DFT results

HSE06 run on ordered Ga0.5Al0.5Sb (P-4m2, tetragonal), substitutional Sn on the Sb site, an ordered alloy (remark: spin-orbit coupling matters here, and is left out; may be too deep; not checked against measurements) finished: charge-state transition level (0/-) referenced to the VBM = 0.11 eV, charge-state transition level (0/-) under the CBM = 0.99 eV
r2SCAN-D4//ωB97X-D3(BJ) run on pre-reaction complex of the gas-phase protolysis Al(CH3)(NH2)Cl + NH3 → Al(NH2)2Cl + CH4, singlet (remark: not checked against measurements) finished: relative enthalpy at 298 K (vs. separated reactants) = -105.9 kJ/mol